Within r²SCAN molecular dynamics, one impact of a neutral 25 eV Ar atom on adsorbate-free TiN(100) (normal incidence, on a line 0.63 Å from N at the top and 1.49 Å from Ti 0.2 Å below the top, slab at 0 K, depth measured down from the highest host atom, negative above it) (remark: one trajectory, not a mean) is found to have a kinetic energy (KE) of the substrate atoms at a simulation time of 205.8 fs of 9.42 eV and a kinetic energy (KE) of the substrate atoms at a simulation time of 415.4 fs of 4.88 eV. One impact of a neutral 50 eV Ar atom on β-Si3N4(0001) with 6.0 F per nm² alongside 6.0 NH per nm² (projectile launched perpendicular to the surface, aimed to miss hydrogen at height 0.7 Å by 0.15 Å and nitrogen at depth 0.2 Å by 0.52 Å, 0 K substrate, negative depths lie above the highest host atom) was studied in r²SCAN molecular dynamics (remark: one trajectory, not a mean), where its kinetic energy (KE) of the substrate atoms at a simulation time of 0.8 fs equals 0.00 eV, its kinetic energy (KE) of the substrate atoms at a simulation time of 5 fs equals 0.00 eV, its kinetic energy (KE) of the substrate atoms at a simulation time of 9.2 fs equals 0.02 eV, its kinetic energy (KE) of the substrate atoms at a simulation time of 13.5 fs equals 1.22 eV, its kinetic energy (KE) of the substrate atoms at a simulation time of 16.7 fs equals 6.08 eV and its kinetic energy (KE) of the substrate atoms at a simulation time of 18.3 fs equals 7.41 eV. One impact of a neutral 50 eV Ar atom on hydroxylated α-Al2O3(0001), with 15.3 bridging OH per nm² (incident along the normal, on a line that passes 1.44 Å from H 0.8 Å above the top and 0.95 Å from O at the top, slab at 0 K, depths below the host's highest atom, negative above it) was studied in r²SCAN molecular dynamics (remark: the total energy wasn't well conserved; one trajectory, not a mean), where its kinetic energy (KE) of the substrate atoms at a simulation time of 0.8 fs equals 0.00 eV, its kinetic energy (KE) of the substrate atoms at a simulation time of 5 fs equals 0.00 eV, its kinetic energy (KE) of the substrate atoms at a simulation time of 9.2 fs equals 0.02 eV, its kinetic energy (KE) of the substrate atoms at a simulation time of 13.4 fs equals 0.51 eV, its kinetic energy (KE) of the substrate atoms at a simulation time of 17.8 fs equals 4.74 eV and its kinetic energy (KE) of the substrate atoms at a simulation time of 18.7 fs equals 6.40 eV. One impact of a neutral 75 eV Ar atom on bare W(110) (incident along the normal, aimed at a point 0.1 Å from the highest W atom, on a line that passes 0.10 Å from W at the top and 1.48 Å from W 2.1 Å below the top, slab at 0 K, depths below the host's highest atom, negative above it) was studied in r²SCAN molecular dynamics (remark: one trajectory, not a mean), where its kinetic energy (KE) of the substrate atoms at a simulation time of 21.7 fs equals 33.37 eV, its kinetic energy (KE) of the substrate atoms at a simulation time of 27.2 fs equals 37.90 eV, its kinetic energy (KE) of the substrate atoms at a simulation time of 32.3 fs equals 33.12 eV, its kinetic energy (KE) of the substrate atoms at a simulation time of 37.3 fs equals 27.05 eV, its kinetic energy (KE) of the substrate atoms at a simulation time of 42.3 fs equals 23.21 eV and its kinetic energy (KE) of the substrate atoms at a simulation time of 86.8 fs equals 17.06 eV. Within r²SCAN molecular dynamics, one impact of a neutral 25 eV Br atom on clean Si(100) surface with the p(2×2) buckled-dimer reconstruction (normal incidence, aimed 0.1 Å from the topmost Si atom, impact parameters 0.10 Å to top-layer Si and 1.82 Å to Si lying 1.4 Å below the top, slab temperature 0 K, depth measured from the topmost host atom (negative above it)) (remark: one trajectory, not a mean) is found to have a kinetic energy (KE) of the substrate atoms at a simulation time of 1.1 fs of 0.00 eV, a kinetic energy (KE) of the substrate atoms at a simulation time of 9.1 fs of 0.00 eV, a kinetic energy (KE) of the substrate atoms at a simulation time of 17 fs of 0.03 eV, a kinetic energy (KE) of the substrate atoms at a simulation time of 24.7 fs of 0.08 eV, a kinetic energy (KE) of the substrate atoms at a simulation time of 33 fs of 5.39 eV and a kinetic energy (KE) of the substrate atoms at a simulation time of 48 fs of 19.81 eV. One impact of a neutral 50 eV Ar atom on reconstructed amorphous SiO2 with F (at 30° polar incidence onto a 0 K slab, trajectory passing 1.24 Å from O 2.6 Å below the top and 1.90 Å from Si 4.0 Å below the top, depths measured from the host's highest atom, positive downward, negative above) was studied in r²SCAN molecular dynamics (remark: one trajectory, not a mean; a learned potential made the glass), where its kinetic energy (KE) of the substrate atoms at a simulation time of 26.2 fs equals 0.61 eV, its kinetic energy (KE) of the substrate atoms at a simulation time of 29.8 fs equals 2.84 eV, its kinetic energy (KE) of the substrate atoms at a simulation time of 45 fs equals 5.14 eV, its kinetic energy (KE) of the substrate atoms at a simulation time of 65.4 fs equals 9.12 eV, its kinetic energy (KE) of the substrate atoms at a simulation time of 94.7 fs equals 10.10 eV and its kinetic energy (KE) of the substrate atoms at a simulation time of 117.7 fs equals 10.12 eV. Within r²SCAN molecular dynamics, one impact of a neutral 50 eV Ar atom on uncovered (-111) face of HfO2 in the monoclinic phase (at 30° polar incidence onto a 0 K slab, trajectory passing 1.97 Å from O 1.0 Å below the top and 0.48 Å from Hf 1.5 Å below the top, depths measured from the host's highest atom, positive downward, negative above) (remark: one trajectory, not a mean) is found to have a kinetic energy (KE) of the substrate atoms at a simulation time of 0.8 fs of 0.00 eV, a kinetic energy (KE) of the substrate atoms at a simulation time of 5 fs of 0.00 eV, a kinetic energy (KE) of the substrate atoms at a simulation time of 9.2 fs of 0.00 eV, a kinetic energy (KE) of the substrate atoms at a simulation time of 13.4 fs of 0.00 eV, a kinetic energy (KE) of the substrate atoms at a simulation time of 17.6 fs of 0.03 eV and a kinetic energy (KE) of the substrate atoms at a simulation time of 21.9 fs of 0.23 eV. One impact of a neutral 25 eV Ne atom on monolayer MoS2 (along the surface normal, aim point offset 0.1 Å from the uppermost Mo atom, line of flight 1.77 Å from a top-layer S and 1.80 Å from a second top-layer S, substrate at 0 K, depths positive below the host's highest atom, negative above) was studied in r²SCAN molecular dynamics (remark: one trajectory, not a mean), where its kinetic energy (KE) of the substrate atoms at a simulation time of 32.2 fs equals 10.61 eV, its kinetic energy (KE) of the substrate atoms at a simulation time of 40.3 fs equals 7.77 eV, its kinetic energy (KE) of the substrate atoms at a simulation time of 47.9 fs equals 6.27 eV, its kinetic energy (KE) of the substrate atoms at a simulation time of 55.2 fs equals 5.78 eV, its kinetic energy (KE) of the substrate atoms at a simulation time of 98.4 fs equals 5.84 eV and its kinetic energy (KE) of the substrate atoms at a simulation time of 685.4 fs equals 5.51 eV. One impact of a neutral 25 eV H atom on adsorbate-free MgO(100) (polar angle 0°, impact parameter 1.09 Å relative to the outermost O and 1.11 Å relative to the outermost Mg, 0 K, depth referenced to the highest host atom (negative above)) was studied in r²SCAN molecular dynamics (remark: one trajectory, not a mean), where its kinetic energy (KE) of the substrate atoms at a simulation time of 34.1 fs equals 1.71 eV and its kinetic energy (KE) of the substrate atoms at a simulation time of 76 fs equals 2.62 eV. Within r²SCAN molecular dynamics, one impact of a neutral 75 eV Ar atom on bare (0001) face of Ru (θ = 0° from the surface normal, impact parameter b = 0.77 Å (Ru, top layer) and 1.30 Å (Ru, depth 2.0 Å), T_slab = 0 K, depth = 0 at the topmost host atom, negative above) (remark: one trajectory, not a mean) is found to have a kinetic energy (KE) of the substrate atoms at a simulation time of 133.5 fs of 15.13 eV and a kinetic energy (KE) of the substrate atoms at a simulation time of 555.3 fs of 8.74 eV. Within r²SCAN molecular dynamics, one impact of a neutral 25 eV Xe atom on GaN(0001) with 75% of a monolayer of Cl, counted per top Ga atom (projectile launched perpendicular to the surface, aimed to miss chlorine at height 1.8 Å by 1.42 Å and gallium at depth 0.1 Å by 0.16 Å, 0 K substrate, negative depths lie above the highest host atom) (remark: one trajectory, not a mean) is found to have a kinetic energy (KE) of the substrate atoms at a simulation time of 1.3 fs of 0.00 eV, a kinetic energy (KE) of the substrate atoms at a simulation time of 11.6 fs of 0.00 eV, a kinetic energy (KE) of the substrate atoms at a simulation time of 22.3 fs of 0.01 eV, a kinetic energy (KE) of the substrate atoms at a simulation time of 33.1 fs of 0.27 eV, a kinetic energy (KE) of the substrate atoms at a simulation time of 46.7 fs of 3.09 eV and a kinetic energy (KE) of the substrate atoms at a simulation time of 62.3 fs of 5.29 eV. One impact of a neutral 50 eV Ar atom on Cl-terminated Si0.5Ge0.5(100)-(2×1) (one Cl per dimer atom) (projectile launched perpendicular to the surface, aimed to miss chlorine at height 1.9 Å by 1.58 Å and silicon at depth 2.5 Å by 1.82 Å, 0 K substrate, negative depths lie above the highest host atom) was studied in r²SCAN molecular dynamics (remark: one trajectory, not a mean), where its kinetic energy (KE) of the substrate atoms at a simulation time of 27.4 fs equals 5.86 eV, its kinetic energy (KE) of the substrate atoms at a simulation time of 32.1 fs equals 7.11 eV, its kinetic energy (KE) of the substrate atoms at a simulation time of 61.1 fs equals 10.78 eV, its kinetic energy (KE) of the substrate atoms at a simulation time of 168.6 fs equals 10.33 eV, its kinetic energy (KE) of the substrate atoms at a simulation time of 336.6 fs equals 9.50 eV and its kinetic energy (KE) of the substrate atoms at a simulation time of 543.6 fs equals 7.85 eV.